Q: What does r²SCAN+SOC give for a neutral zinc vacancy defect (VZn) (site 1 of 4) in Mg3RuZn8 [P3m1, trigonal] (36 atoms per supercell)?
A: The electronic DOS in a window of about ±0.4 eV centered on the Fermi energy is 0.265 states/eV per atom.

Q: What does r2SCAN meta-GGA give for a neutral Pd vacancy (8-fold site) in Pd7SnSb2 [I4/mmm] (30-atom cell)?
A: The mean outward NN displacement Δr around the defect is -0.030 Å and the greatest distance moved by any host atom is 0.060 Å.

Task: estimate the DFT (PBEsol) result for the (100) surface of CsCuBr3 [I4/mmm] (3.7 Å film).
Answer: vacuum work function 5.63 eV

Q: What does DFT (PBEsol) give for the (010) Zr2TiIr2In3 surface [Amm2, orthorhombic] (thickness t = 19.3 Å)?
A: The specific surface energy is 1.94 J/m^2.

Task: estimate the r2SCAN meta-GGA result for substitutional palladium on the gold site (PdAu) in ZrAuCu [P-6m2, hexagonal] (with 16.7% palladium).
Answer: electronic DOS in a window of about ±0.4 eV centered on the Fermi energy 0.643 states/eV per atom

Task: estimate the DFT-LDA result for substitutional hafnium on the zirconium site (HfZr) (site 2 of 3) in Zr2S3 [R-3, rhombohedral] (1 out of 16) (remark: doubtful: it includes the strain energy of another functional's geometry).
Answer: substitutional energy 0.15 eV

Q: What does HSE06 hybrid DFT give for the (11-20) ZnHfN2 surface [P3m1, trigonal] (thickness t = 4.8 Å)?
A: The ionization potential (IP) is 4.72 eV.

Task: estimate the r²SCAN+SOC result for a neutral boron interstitial defect (B_{i}) in YCu11Zn [P-1, triclinic] (26 atoms per supercell).
Answer: electronic DOS in a window of about ±0.4 eV centered on the Fermi energy 0.391 states/eV per atom

Q: What does HSE06 hybrid DFT give for Ag substituting for Pd (9-fold site) in Pd3S [Cmcm] (1 in 24)?
A: The substitutional energy is 0.36 eV.

Q: What does MACE-MPA-0 (machine-learned potential) give for a neutral phosphorus vacancy defect (VP) (site 4 of 6) in Ga2AlP3 [Cm, monoclinic] (36-atom cell, μi = μi(pure element))?
A: The formation enthalpy is 2.93 eV.

Task: estimate the HSE06 hybrid DFT result for Ag4Al3 [R3].
Answer: electronic DOS in a window of about ±0.4 eV centered on the Fermi energy 0.271 states/eV per atom

Q: What does HSE06 hybrid DFT give for BaSrLa2CoTe2O12 [R3, rhombohedral]?
A: The theoretical band gap Eg is 4.06 eV.